First-principles data

| formula | case | theory | remark | E<sub>t</sub> − E<sub>v</sub> (0/-1), 4H-SiC [eV] |
|---|---|---|---|---|
| interstitial H near the interface of SiO2 on the polar faces of 4H-SiC (model 3) | 2.4 Å into the amorphous SiO2 from interface 2, the C face, (000-1), of 4H-SiC against SiO2, bonded to 1 O at charge +1, bonded to 1 O at charge -1 | TASK | one site in one model; includes a wider rearrangement of the stack; its rebonding leaves an atom further out short of a bond; involves a charge that breaks a bond of the interface's own; the H stays a proton, with its electrons on the stack's own atoms; the same calculation in HSE06 missed its lab check | 1.61 |